DFT results

[HSE06] paramontroseite vanadium dioxide, +1.2% biaxial strain parallel to (010): largest on-site spin moment = 0.892 μ_B, E_strain = 2.602 meV atom⁻¹, average in-plane stress (σxx + σyy)/2 (tensile > 0) = 3.280 GPa
[PBEsol] chalcopyrite ZnGeSb2, -1.5% biaxial strain parallel to (001): V/N = 27.7 A^3/atom
[LAK] NiPdZn2As2 (P-4m2) (remark: doubtful: it includes the strain energy of another functional's geometry): NiZnAs–PdZnAs mixing energy (F-43m endmembers as reference) = -14.71 meV atom⁻¹
[optB86b-vdW] D022 tantalum trialuminide: D(E) averaged from about 0.2 eV below to about 0.2 eV above EF = 0.169 states/eV per atom, average Fermi velocity = 3.236 10⁵ m/s